First-principles data

| formula | functional | remark | one-step enthalpic barrier at 298 K, measured from the isolated reactants [kJ/mol] |
|---|---|---|---|
| gas-phase reaction RuCpEt(CO)2 + HF → RuEtF(CO)2 + CpH | r²SCAN-D4//PBE0-D3(BJ) | not checked against measurements; the saddle lies below the separated products; the barrier from the reactants' complex may be much higher | 66.5 |